When HfZr4S3Se7 (P3m1) (ε_[11-20] = +3%, uniaxial) is calculated with LDA, the calculated lowest direct band-gap energy E_dir is 0.508 eV.
We ran PBEsol on Pb3Sn2SeTe4 (R-3m) (+1.6% biaxial strain in the (11-20) plane, other dimensions held) and found that its strain energy is 5.427 meV/atom and its mean in-plane stress σ∥ (positive = tensile) is 1.662 GPa.
We ran PBEsol on TaZr2SiC4 (P3m1) (at 4.5 GPa) (remark: without LO-TO splitting) and found that its ω_max(Γ) is 794 cm-1.
We ran r2SCAN on TiZr5C3 (R3) and found that its mean atomic volume is 16.8 Å3/atom.
We ran r2SCAN+rVV10 on V3Fe (Pm-3n) and found that its mean atomic volume is 12.2 Å3/atom.
When SrMgGa3 (I-4m2) is calculated with HSE06 (remark: without LO-TO splitting), the ω_max(Γ) is 245 cm-1.
We ran LAK on Si2Ge3C (Imm2) (pressure: 5 GPa) and found that its mean atomic volume is 17.8 Å3/atom.
We ran MACE-MPA-0 (machine-learned potential) on Na2AgAsSe4 (I-4) and found that its isotropic shear modulus μ (Hill approximation) is 4.82 GPa, its Young's modulus E in the Hill approximation is 13.46 GPa, its c11 is 37.94 GPa, its c12 is 20.75 GPa, its c13 is 14.90 GPa and its c33 is 24.68 GPa.
When NaBa2TlI6 (R3) is calculated with PET-MAD-S 1.6 (machine-learned potential), the isotropic shear modulus μ (Hill approximation) is 2.35 GPa, the Young's modulus E in the Hill approximation is 6.65 GPa, the c11 is 15.76 GPa, the c12 is 13.33 GPa, the c13 is 11.70 GPa and the c33 is 16.04 GPa.
When Sc2ZnIn (P4/mmm) (strained +4.5% in shear between [100] and [001]) is calculated with r2SCAN, the mean nearest-neighbour (NN) spacing is 2.892 angstrom, the shortest Zn–X distance (X in the first shell) is 2.847 angstrom and the maximum first-shell bond length around zinc is 2.940 angstrom.
We ran PET-MAD-S 1.6 (machine-learned potential) on CaMgZnAl (F-43m) (pressure: 4.5 GPa) and found that its mean atomic volume is 19.4 Å3/atom.
We ran SevenNet-0 (machine-learned potential) on Al6CuNi5 (Immm) and found that its mean atomic volume is 14.3 Å3/atom.